solid Ga(C8H19N2)Cl2 (C8H19N2 has SMILES CN(C)CC[N-]C(C)(C)C), molecular crystal, space group P21, 2 formula units per primitive cell, hypothetical packing copied from the Al analogue
functional: rev-vdW-DF2
average length of the Ga–Cl bonds: 2.212 Å
average length of the Ga–N bonds: 1.955 Å
shortest intermolecular Cl···H distance: 2.71 Å
shortest intermolecular C···H distance: 2.81 Å
min. intermol. H-H dist.: 2.28 Å

solid Ga(C10H18NO2)2Cl (C10H18NO2 has SMILES CCOCCCN=C(C)C=C(C)[O-]), molecular solid crystallizing in P21/c, primitive cell containing 4 formula units
functional: rev-vdW-DF2
average length of the Ga–Cl bonds: 2.283 Å
average length of the Ga–O bonds: 1.914 Å
average length of the Ga–N bonds: 2.045 Å
shortest intermolecular Cl···H distance: 2.71 Å
shortest intermolecular C···H distance: 2.71 Å
min. intermol. H-H dist.: 2.16 Å